Mg4ZnSe2Te3 in Cm by DFT-HSE06 -> theoretical energy band gap 2.48 eV
LuNi4Ga2Al in R-3m, -1% biaxial strain parallel to (10-10) by DFT-PBEsol -> average volume per atom 13.4 Å³ per atom
HgZn4S2Te3 in Cm, -2.25% biaxial (001) strain at constant perpendicular cell length by CHGNet 0.3.0+D3(BJ) (machine-learned potential) -> energy relative to the unstrained structure 7.178 meV per atom, mean biaxial stress (tension positive) -2.140 GPa
BaO6Br2 in C2/c by AM05 -> theoretical minimum direct band gap 4.404 eV
H8As2ClF in F-43m by PET-MAD-S 1.6+D3(BJ) (machine-learned potential) -> softest optical mode frequency at q = 0 (negative if unstable) -115.3 cm⁻¹
Ti6O in P-31m, -3.6% biaxial (11-20) strain at constant perpendicular cell length by PET-MAD-S 1.6 (machine-learned potential) -> energy relative to the unstrained structure 38.24 meV per atom, mean biaxial stress (tension positive) -11.82 GPa
Ni4GaSn2Sb in I4/mmm by DFT-HSE06 -> formation energy per atom 0.06 eV atom⁻¹
Zr2SnS2Se4 in P3m1 by rVV10 -> formation energy per atom -1.10 eV atom⁻¹